Simulation summary

CaMgSi<sub>2</sub>O<sub>6</sub> in the amorphous state, reaction Si-O + NH3 → Si-NH2 + H-O of one molecule with one Si-O bond, one bond selected for low E<sub>TS</sub>, r = 1.7 Å, CN(attacked Si) = 5 O, CN(leaving O) = 2 Si, θ(Si–O–Si) = 126°
functional: transition-state theory on r²SCAN+rVV10
remark: not checked against measurements; a learned potential made the glass; other bonds change too; includes the molecule's move from another atom, where it may react more easily; rough, as the saddle's unstable mode wasn't resolved; no tunnelling or back reaction
log10 of the prefactor in s⁻¹ (including the zero-point term, 25 °C): 13.3
log10 of the prefactor in s⁻¹ (including the zero-point term, 400 °C): 13.0
log10 of the prefactor in s⁻¹ (including the zero-point term, 900 °C): 12.9

Si<sub>44</sub>O<sub>66</sub> model of amorphous SiOₓ with x = 1.5, reaction Si-O + H2 → Si-H + H-O of one molecule with one Si-O bond, for cleavage of one representative 1.63 Å bond between the attacked Si, bound to 3 O and 1 Si, and the leaving O, bridging 2 Si at 146°
functional: transition-state theory on r²SCAN+rVV10
remark: not checked against measurements; the glass is a bond-switching model; no tunnelling or back reaction
log10 of the prefactor in s⁻¹ (including the zero-point term, 900 °C): 9.8